* amorphous-state AlOF, ligand transfer F* + Sn(acac)2 → acac* + SnF(acac), which hands acac to a top Al atom (originally bonded to 4 F and 2 O), 1.39 nm² supercell: r2SCAN+rVV10 (remark: this method missed its lab check on barriers; a lower path may exist; crowded by its periodic images; one site of one small amorphous model; the saddle covers only part of the step; the saddle may be that of another motion; the starting site has a lower form) activation barrier (from the adsorbed state) 2.12 eV, transition-state energy (relative to the separated reactants) 0.21 eV, reverse barrier (from an intermediate) 0.40 eV
* ZnO in the wurtzite structure with 2.08% of its O atoms removed without charge compensation, fully relaxed Zn48O47 supercell, single-domain: DFT-PBEsol (remark: not checked against measurements) piezoelectric constant e33 1.18 C/m², piezoelectric constant e31 -0.61 C/m², piezoelectric constant e15 -0.46 C/m², piezoelectric constant e31,f of a clamped film -1.19 C/m²
* substitutional O at a site 2.2 Å below the Ta(110) surface, optimized geometry has O off its nominal site: RPBE on rescaled rev-vdW-DF2 geometries (remark: the same calculation in rev-vdW-DF2 missed its lab check on pure metals) substitution energy (O taken from gaseous H2O minus H2, Ta returned to solid Ta) 1.02 eV, segregation energy (from the like site 4.6 Å deep, negative if this site is favored) 0.10 eV
* amorphous indium-aluminum-zinc oxide with a cation ratio of In:Al:Zn = 1:1:1: DD-RSH-CAM (Thomas-Fermi range) (remark: a learned potential made the glass; not checked against measurements; this method's gaps are too wide, to judge by measurements on In-Ga-Zn oxides; larger cells give narrower gaps) calculated gap with tail states 4.79 eV
* CpH adsorbed on hydroxylated α-Al2O3(0001), with 15.3 bridging OH per nm², coverage 0.73 per nm², intact: ωB97M-V//r2SCAN+rVV10 (remark: not checked against measurements) adsorption energy (negative if bound) -0.57 eV
* third transition state in the aqueous cleavage of the Sn-O bond of Sn(OH)3-OSn(OH)3 (a cluster model of SnO2) by H2O2 (keeping its O-O bond), 3 further explicit waters, etchant at 1 mol/L, a path on which the metal first binds the new group; at this point: Sn-O breaks: ωB97M-V/SMD//B3LYP-D4 Sn-O Wiberg bond order (bond to the leaving group) 0.05, intrinsic atomic orbital charge on the central Sn 1.95 e, intrinsic atomic orbital charge on the leaving O -0.87 e
* hydroxylated monoclinic HfO2(-111), with 2.3 terminal OH and 2.3 bridging OH per nm², surface Hf atom (bonded to 6 O, and to F of the adsorbate; 1.9 Å below the adsorbate-free surface's top heavy atom) beside intact adsorbed hexafluoroacetylacetone (enol), coverage 0.76 per nm²: r2SCAN+rVV10 (remark: at best metastable, as a reacted form is lower; a bond of the surface opens) shortest bond length Hf-O 2.00 Å, longest bond length Hf-O 2.24 Å, bond length Hf-F (to the adsorbate) 2.49 Å
* gas-phase dissociation TiCpMe3⁺ (rearranged) → TiMe3 + Cp⁺: ωB97M-V//ωB97X-D3(BJ) (remark: not checked against measurements) dissociation energy at 0 K 5.70 eV
* the reaction Ru(CH2CHCH2)2(cod)(g) + 28 N2O(g) → Ru(s) + 14 CO2(g) + 11 H2(g) + 28 N2(g), cod: 1,5-cyclooctadiene: ωB97M(2) with measured sublimation enthalpies (remark: the same calculation in ωB97M-V missed its lab check) reaction enthalpy at 298 K -82.59 eV
* [WO2(C6H4O2)(OH)(H2O)]⁻ = [WO3(C6H4O2)(H2O)]²⁻ + H⁺ (aqueous), ligand, in any protonation state: catecholate: ωB97M-V/SMD//B3LYP-D4 with no outer waters and a literature proton hydration energy (remark: this method missed its lab check; the method's mean absolute error on like measurements is 4.1 log units) pKa at 25 °C 10.3, standard Gibbs energy of reaction at 25 °C 58.7 kJ/mol
* NbAs in I41md, free-standing 1.77 nm thick (001) film, 12 atomic layers, unlike faces with the top one Nb-terminated, with 8.3 N atoms/nm² adsorbed in an ordered layer on the top face, 300 K, current along the more conductive in-plane <100> axis: RPBE on rescaled r2SCAN geometries (remark: not checked against measurements) ballistic conductance per width 7.13 G₀/nm, ballistic conductance per cross-sectional area 0.310 ×10¹⁵ S/m², ratio to the bulk's ballistic conductance per area 5.80, ratio to the bulk's conductivity (at the same constant relaxation time) 4.51, ratio to the clean film's ballistic conductance (along the same crystal direction) 1.20
* Sn in place of one Pd atom 1.9 Å below the Pd(100) surface: rev-vdW-DF2 height of Sn above the clean surface's top atoms -1.83 Å, displacement of Sn from the lattice site 0.10 Å, distance from Sn to the nearest Pd 2.75 Å, Bader charge of Sn 0.96 e, largest displacement of a host atom 0.09 Å
* short-circuited W(110)/Pca2_1-Hf0.5Zr0.5O2(001)/W(110) heterostructure, 8 cation planes thick, ordered alloy, bcc W strained to fit the film, abrupt single-domain model, polarization counted from cubic fluorite, with W in place of all the outermost cations and 1 O added for each outermost cation at its top interface, polarized away from the top interface: LDA on r2SCAN+rVV10 geometries (remark: not checked against measurements; the film became distorted at an interface) shift of the top interface's electron barrier from the stoichiometric interface's 0.62 eV
* gas-phase reaction CH2C(NH2)NH2 → CH2C(NH)NH2 + H: optB88-vdW//PBE0-D3(BJ) reaction enthalpy at 298 K 348.2 kJ/mol
* As on S's site in free-standing monolayer GaS: DFT-HSE06 (remark: a charge is only barely stable; such values missed their lab check) transition level above valence band (+1/0) 0.09 eV, transition level below conduction band (+1/0) 3.14 eV, transition level relative to the vacuum level (+1/0) -6.68 eV
* an isolated pair of neutral Mn and Rh atoms, lowest electronic state found: scalar-relativistic r2SCAN highest occupied orbital energy (0.25 Å apart) -1.64 eV, highest occupied orbital energy (0.3 Å apart) -4.28 eV, highest occupied orbital energy (0.35 Å apart) -3.88 eV, highest occupied orbital energy (0.4 Å apart) -3.80 eV, highest occupied orbital energy (0.45 Å apart) -4.20 eV, highest occupied orbital energy (0.5 Å apart) -4.04 eV
* two-atom system of uncharged He and Y in free space, lowest state found, E(AB) − E(A) − E(B): scalar-relativistic r2SCAN (remark: not checked against measurements) interaction energy (1.3 Å apart) 7.319 eV, interaction energy (1.4 Å apart) 4.912 eV, interaction energy (1.5 Å apart) 3.292 eV, interaction energy (1.6 Å apart) 2.217 eV, interaction energy (1.8 Å apart) 1.057 eV, interaction energy (2 Å apart) 0.574 eV
* O vacancy in the near-interface region of amorphous HfO2 on a single WS2 layer, interface 1, depth 4.2 Å into a-HfO2, 3 hafnium neighbors: HSE06+D3(BJ) (remark: one site in one model; one charge is only metastable; a lower structure may be missing; this method missed its lab check) transition level above valence band of monolayer WS2 (+2/+1) 2.30 eV, transition level below conduction band of monolayer WS2 (+2/+1) -0.23 eV, transition level above valence band of amorphous HfO2 (+2/+1) 3.59 eV, transition level below conduction band of amorphous HfO2 (+2/+1) 1.97 eV, transition level above valence band of monolayer WS2 (+2/0) 2.29 eV, transition level below conduction band of monolayer WS2 (+2/0) -0.22 eV
* fourth transition state in the aqueous cleavage of the Si-Si bond of SiF-Si across the dimer of a nine-atom cage cut from Si(100) and capped with H (a cluster model of silicon) by F⁻, 3 further explicit waters, etchant at 1 mol/L, associative path; at this point: H transfer: ωB97M-V/SMD//B3LYP-D4 intrinsic atomic orbital charge on the central Si 1.19 e, intrinsic atomic orbital charge on the leaving Si -0.23 e
* a single Mo adatom on Rh(111) with a quarter monolayer of O: DFT-PBEsol (remark: the same calculation in r2SCAN+rVV10 missed its lab check on metal adatoms; the added element's arrangement is assumed; one such structure, met by chance) adsorption energy from the free atom, once it has entered or rearranged the surface -7.918 eV
* glassy In2O3, O atom (bonded to 3 In; 3.67 Å from the defect) at interstitial H (charge +1; as a hydroxyl; nearest metals In at 2.7 Å, In at 2.7 Å, In at 2.8 Å, In at 3.1 Å and In at 3.3 Å): HSE06 on r2SCAN geometries (remark: such values missed their lab check; a learned potential made the glass; includes a lasting rearrangement of the glass) quadrupole coupling C_Q of ¹⁷O 4.92 MHz
* Ge(100)-p(2×2) (bare surface, buckled dimers), reaction SiH4 → SiH3* + H*, A = 1.28 nm², P = 10 Pa: transition-state theory on r2SCAN+rVV10 (remark: this method missed its lab check on sticking probabilities; a lower path may exist) Arrhenius activation energy of the reaction from the adsorbed state (250 °C) 0.51 eV, log10 of the prefactor of the reaction from the adsorbed state in s⁻¹ (250 °C) 12.2, log10 of the rate constant of the reaction from the adsorbed state in s⁻¹ (250 °C) 7.3, log10 of the reverse rate constant in s⁻¹ (250 °C) -3.9, log10 of the forward rate per site in s⁻¹, ignoring the reverse reaction (250 °C) 0.2
* the reactant complex of the gas-phase abstraction Pt(MeCp)(CH3)3 + OH → Pt(MeCp)(CH2)(CH3)2 + H2O, doublet: ωB97X-D3(BJ) C-H distance (bond that the reaction breaks) 1.10 Å, C-H Mayer bond order (bond that the reaction breaks) 0.95, O-H distance (bond that the reaction forms) 2.77 Å, O-H Mayer bond order (bond that the reaction forms) 0.00
* hydroxylated monoclinic ZrO2(-111), with 4.5 bridging OH per nm², reaction C4H10O3P* + H2O → BuPO3H2 + OH* at a full inhibitor layer of butylphosphonic acid (bound by BuPO3H2 + OH* → PC4H10O3* + H2O; 4.5 per nm²), 1.33 nm² cell, gas at 10 Pa: transition-state theory on HSE06-D3(BJ)//r2SCAN+rVV10 (remark: r2SCAN+rVV10 missed its lab check on layers' densities and losses; a higher saddle may lie on the way; the reference surface relaxed to a lower form) Arrhenius activation energy of the reaction from the adsorbed state (250 °C) 0.72 eV, log10 of the rate constant of the reaction from the adsorbed state in s⁻¹ (250 °C) 5.0, log10 of the reaction probability per collision (250 °C) -15.4
* Cp adsorbed on Mo(110): optB88-vdW//rev-vdW-DF2 (remark: the same calculation in rev-vdW-DF2 missed its lab check) formation energy (against CH4(g) and H2(g)) 3.63 eV
* gold in Fm-3m, (111) intrinsic stacking fault, εxx = εyy = −2%, with x and y in the plane: DFT-r2SCAN (remark: not checked against measurements) fault energy 6.4 mJ/m²
* amorphous 3:1:2 indium-gallium-zinc oxide, Zn atom (bonded to 6 O; 3.61 Å from the defect) at an O vacancy holding one H (charge +1; as H on metal; the missing O was bonded to 3 In; nearest metals In at 2.1 Å, In at 2.2 Å, In at 2.6 Å, Zn at 3.3 Å and Zn at 3.5 Å): HSE06 on r2SCAN geometries (remark: such values missed their lab check; a learned potential made the glass) quadrupole coupling C_Q of ⁶⁷Zn 14.5 MHz
* short-circuited thin-film capacitor of (001)-oriented P4mm BaTiO3 contacted by the SrO planes of two SrRuO3(001) electrodes, 17 cation planes thick, ending in TiO2, cubic perovskite SrRuO3 strained to fit the film, abrupt single-domain model, with Hf in place of all the outermost cations at its top interface, polarized away from the top interface, planes counted from the interface that the polarization points away from: r2SCAN+rVV10 (remark: not checked against measurements) out-of-plane polar cation-anion offset in cation plane 7 0.10 Å, out-of-plane polar cation-anion offset in cation plane 8 0.08 Å, out-of-plane polar cation-anion offset in cation plane 9 0.10 Å, out-of-plane polar cation-anion offset in cation plane 10 0.08 Å, out-of-plane polar cation-anion offset in cation plane 11 0.10 Å, out-of-plane polar cation-anion offset in cation plane 12 0.08 Å
* an adlayer of atomic N on Mo/N-terminated β-Mo2N(001), 1.08 nm² cell: r2SCAN+rVV10//rev-vdW-DF2 (remark: not checked against measurements; the surface itself rearranges; a forced packing, past saturation) mean formation energy per adsorbate (17.6 per nm², against N2(g)) -0.24 eV
* V_O + 2 H near the a-HfO2/a-InGaZn4O7 interface, 1.0 Å from interface 1 on the amorphous HfO2 side: TASK (remark: one site in one model; the passivant doesn't stay bonded at the defect; the defect moves or rebonds away from this site; its depth differs with its charge; the same calculation in HSE06 missed its lab check) transition level above valence band of amorphous InGaZn4O7 (+4/0) 2.25 eV
* hydroxylated α-cristobalite SiO2(101) with 4.9 single silanols per nm², reaction O-AlMe(OiPr)* + H2O → O-Al(OH)(OiPr)* + CH4 (co-reactant's ligand exchange; following O-H* + AlMe2(OiPr) → O-AlMe(OiPr)* + CH4; the grafted Al is bonded to one O and one OH of the surface), 1.63 nm² supercell: HSE06-D3(BJ)//r2SCAN+rVV10 (remark: not checked against measurements) adsorption energy before reaction (negative if bound) -0.89 eV, reaction energy (from the separated reactants to the separated products) -1.37 eV, reaction energy (from the separated reactants to the adsorbed products, before desorption) -1.54 eV, desorption energy of the gaseous product 0.17 eV
* tetragonal P42/nmc HfO2 with La and W substituting 12.5% and 6.25% of the cations, respectively, fully relaxed, single Hf26La4W2O64 SQS: r2SCAN+rVV10 (remark: not checked against measurements; the tetragonal cell is distorted, and is tetragonal only on average) calculated band gap (counting any defect levels) 3.37 eV